DFT results

- AlGa3N3Sb in Cm, monoclinic: r2SCAN (remark: without LO-TO splitting) top zone-centre optical mode 604 1/cm
- kesterite CZGS: MACE-MPA-0+D3(BJ) (machine-learned potential) (remark: without LO-TO splitting) top zone-centre optical mode 360 1/cm
- HMgRaSb in P3m1, trigonal: PBEsol+SOC (remark: doubtful: it includes the strain energy of another functional's geometry) formation enthalpy -0.7 eV per atom
- MoPd in Pmma: PBEsol DOS within ~0.2 eV of EF 0.811 states/eV per atom, average Fermi velocity 3.666 10⁵ m/s, arithmetic mean of the Voigt and Reuss shear moduli 111.8 GPa, Young's modulus (Voigt–Reuss–Hill average) 293.3 GPa, Poisson's ratio νH in the Hill approximation 0.311, longitudinal sound speed in the polycrystalline material 5.974 km s⁻¹
- NiRuSn2Ta2 in I-42d, tetragonal: PBEsol average volume per atom 18 Å^3/atom
- Pb7SnTe8 in Fm-3m: r²SCAN0 average volume per atom 34 Å^3/atom
- BiCu3Te4 in I4/mmm, tetragonal: r2SCAN minimum optical phonon frequency ω_min at the Γ point (imaginary modes negative) -38.44 1/cm
- S5Sc8Se7 in C2, monoclinic: evGW0@r²SCAN computed electronic band gap 2.2 eV
- Ge2HfSi2Ti in C2, monoclinic: HSE06 computed electronic band gap 0.0 eV
- Ba2Br2HgOS in Cm, monoclinic: SevenNet-0 (machine-learned potential) average volume per atom 33 Å^3/atom
- Ca2Cu4S3Se in Cm, monoclinic: PBEsol formation enthalpy -1.0 eV per atom
- Pt2RhSn in P4/mmm, tetragonal, under uniaxial strain of +2.4% in the [110] direction: r²SCAN+SOC computed electronic band gap 0.0 eV
- BaKSb in F-43m, cubic: HSE06 computed electronic band gap 1.8 eV
- Mo5W2Zr in I4/mmm, tetragonal, at the lattice parameters of TaW2Mo5: r2SCAN (remark: without LO-TO splitting) top zone-centre optical mode 275 1/cm
- Ge2Se3Sn2Te in Pm, monoclinic, under uniaxial strain of +3% in the [010] direction: r²SCAN+rVV10 computed lowest direct bandgap 0.746 eV
- B2BaO6Pb in R-3, rhombohedral, biaxially strained by +1% in the (10-10) plane: HSE06 computed electronic band gap 3.5 eV
- S4TeZn5 in R3m, rhombohedral, under 3 GPa pressure: Stillinger-Weber (force field) (remark: without LO-TO splitting) top zone-centre optical mode 468 1/cm
- Mn7Pd in Fm-3m, cubic, biaxially strained by -3% in the (001) plane: MVS (remark: doubtful) DOS within ~0.2 eV of EF 1.223 states/eV per atom, spin polarisation of the electronic states near the Fermi level 20.21 %, largest on-site spin moment 3.235 μ_B
- BaTiF6 in R-3m: r2SCAN formation enthalpy -4.0 eV per atom
- BeZn5Se6 in P3m1: optB86b-vdW+U hole effective mass mh* harmonically averaged over directions 0.339 m_0
- Ca4Cs2KRbSb4 in I4mm, tetragonal: r²SCAN+D4 computed lowest direct bandgap 1.960 eV
- GeSiTi2Y2 in Imma, orthorhombic: LDA (remark: doubtful: it includes the strain energy of another functional's geometry) formation enthalpy -0.7 eV per atom
- GaIn4PSb4 in R3m, rhombohedral: PET-OMAD-S (machine-learned potential) (remark: without LO-TO splitting) top zone-centre optical mode 295 1/cm
- Cd2MgSeTe2 in Cm, monoclinic, under 4 GPa pressure: evGW0@PBEsol computed electronic band gap 2.2 eV
- alpha-GeSe in Pnma: rVV10 minimum optical phonon frequency ω_min at the Γ point (imaginary modes negative) 23.24 1/cm
- AsCuZn in P63mc, hexagonal, biaxially strained by +0.8% in the (11-20) plane: HSE12s average volume per atom 18 Å^3/atom
- CaPbSe2 in R-3m: PET-MAD-S 1.6 (machine-learned potential) average volume per atom 28 Å^3/atom
- GaAl3AsSb3 in R3m: PBEsol formation enthalpy -0.2 eV per atom
- CsI6In2La in R3, rhombohedral, biaxially strained by +0.8% in the (0001) plane: PBEsol energy difference ΔE with respect to the unstrained lattice 0.249 meV atom⁻¹, average of the two in-plane principal stresses (tension taken as positive) 0.104 GPa
- CdHgMn2Te4 in P3m1: PBEsol+DMFT (remark: not the ground state) largest screened d-shell local moment in the paramagnetic phase 4.831 μ_B, maximum short-time (τ = 0) d-shell moment 4.849 μ_B
- CdAg6Al in P-6m2: PBEsol DOS within ~0.2 eV of EF 0.324 states/eV per atom
- F6MoSr in I4/m, tetragonal, under uniaxial strain of +2% in the [110] direction: r2SCAN (remark: doubtful: the cells may differ in a second way, such as a distortion that only some of them made, so their differences needn't come from the stated change; without LO-TO splitting) top zone-centre optical mode 634 1/cm